{"compound": "a regular Si-Si bond with added F near the interface of SiO2 on Si0.75Ge0.25(001) strained to Si", "system": "1.6 Å into the Si0.75Ge0.25 from interface 1", "method": "HSE06 hybrid DFT", "remark": "one site in one model; its depth differs with its charge; this method missed its lab check", "energy of the +1/-1 transition level relative to the valence-band edge of Si0.75Ge0.25 [eV]": 0.59}